Computed values

cadmium selenide (CdSe) [Fm-3m, no. 225]
functional: DFT-r2SCAN
calculated band gap: 0.00 eV
expt.: CdSe (P63mc): band gap = 1.7 eV (300 K)

ordered Sn0.25Si0.75 [P-4m2, no. 115]
functional: DFT-PBE
calculated band gap: 0.24 eV

cooperite (platinum monosulfide), +1.5% uniaxial strain along [001]
functional: GW (G0W0@PBE)
calculated band gap: 0.99 eV
expt.: unstrained PtS (P42/mmc): band gap = 0.64 eV (thermal gap)

zinc-blende ZnO, +1% biaxial strain in the (111) plane
functional: PBE+D4+U
calculated band gap: 1.77 eV
expt.: unstrained ZnO (zinc blende, F-43m): band gap = 3.27 eV

ordered Sn0.5Ge0.5 [P-3m1, no. 164]
functional: MS2
calculated band gap: 0.00 eV

Zr3Si (zirconium silicide) [Pm-3m, no. 221], on the lattice of Zr3Al
functional: DFT-r2SCAN
calculated band gap: 0.00 eV
expt.: unstrained Zr3Si (Ti3P type, P42/n): band gap = 0 eV (a metal, no gap)

calcium magnesium tungstate (Ca2MgWO6) [Fm-3m, no. 225]
functional: TASK
calculated band gap: 3.74 eV

zinc-blende ZnTe
functional: HSEsol
calculated band gap: 2.11 eV
expt.: band gap = 2.26 eV (bulk)